Simulation summary

Formula; System; Method; Remark; Result
B at the Σ5 (210)[001] symmetric tilt grain boundary in bcc Mo; substituting for Mo, 1.13 solute atoms per nm²; LAK + Landauer transport; "the same calculation in r2SCAN missed its lab check on pure metals' clean boundaries; the solute changed the boundary's structure; may not be converged"; "added area-specific resistance vs. the undoped boundary -0.078 fΩ m²; specific resistance 0.914 fΩ m²; mean electron reflectivity 51.6 %; G/A (Landauer) 0.5646 ×10¹⁵ S/m²"
C interstitial at the asymmetric Σ75 (3 4̄ 0)/(2 1̄1 10) GB (θ = 52.2°) in CsCl-structured NiAl; ML-potential energy ranking 77 of 108 (1 = lowest energy), solute loading 0.81 atoms per nm²; PBEsol + Landauer transport; "the same calculation in r2SCAN missed its lab check on pure metals' clean boundaries; may depend on the cell's size; may not be converged"; "added area-specific resistance vs. the undoped boundary 0.135 fΩ m²; specific resistance 0.824 fΩ m²; average electron reflection coefficient, incident from the (3 4̄ 0) grain 45.8 %; average electron reflection coefficient, incident from the (2 1̄1 10) grain 46.2 %; G/A (Landauer) 0.5584 ×10¹⁵ S/m²"
Cu-decorated (0001) Σ7 twist GB in HCP Ru; substituted for Ru, areal solute concentration 0.75 atoms/nm²; LAK + Landauer transport; "the same calculation in r2SCAN missed its lab check on pure metals' clean boundaries; may not be converged"; "added area-specific resistance vs. the undoped boundary 0.007 fΩ m²; specific resistance 0.640 fΩ m²; mean electron reflectivity 52.0 %; G/A (Landauer) 0.8125 ×10¹⁵ S/m²"
fcc Cu Σ5 (210)[001] symmetric tilt grain boundary with Ru segregant; substituted for Cu, areal solute concentration 3.5 atoms/nm²; r²SCAN + Landauer transport; "this method missed its lab check on pure metals' clean boundaries; what a magnetic solute adds depends strongly on the functional; the functionals differ on the solute's moment; may not be converged"; "added area-specific resistance vs. the undoped boundary 0.339 fΩ m²; specific resistance 0.480 fΩ m²; mean electron reflectivity 35.7 %; G/A (Landauer) 0.7437 ×10¹⁵ S/m²"